First-principles data

H in place of O in a stack of (010) monoclinic HfO2 between (001) TiN electrodes, 9.9 Å from the electrode's outer plane at interface 1, in the monoclinic HfO2, at a site bonded to 3 Hf, 9.4×10¹³ per cm² by LAK (remark: one site in one model) → charge state at the electrode Fermi level 1 e, electrons donated by the defect to the electrode (Bader) 0.44, Bader partial charge of H -0.66 e
N at O's lattice site in an m-ZrO2(010) stack between TiN(001) electrodes, excess O 5.5 nm⁻², 4.6 Å from the electrode's outer plane at interface 1, in the monoclinic ZrO2, at a site bonded to 3 Zr, 9.2×10¹³ per cm² by hybrid DFT (HSE06) (remark: one site in one model) → charge state at the electrode Fermi level -1 e, electrons donated by the defect to the electrode (Bader) -0.36, shortest bond length of the N atom, to Zr 2.02 Å, Bader partial charge of N -1.65 e
interstitial H in a stack of monoclinic HfO2(010) sandwiched between Mo(110) electrodes, 10.2 Å from the electrode's outer plane at interface 1, in the monoclinic HfO2, 9.4×10¹³ per cm² by LAK (remark: one site in one model) → charge state at the electrode Fermi level -1 e, electrons donated by the defect to the electrode (Bader) -0.25, Bader partial charge of H -0.56 e
N replacing O in the W(110) / a-HfO2 / W(110) stack with 6.2 O atoms per nm² in excess, 9.4 Å from the electrode's outer plane at interface 1, in the amorphous HfO2, at a site bonded to 4 Hf, 8.8×10¹³ per cm² by DFT (r2SCAN) (remark: one site in one model) → charge state at the electrode Fermi level -1 e, electrons donated by the defect to the electrode (Bader) -0.37, Bader partial charge of N -1.76 e, shortest bond length of the N atom, to Hf 2.04 Å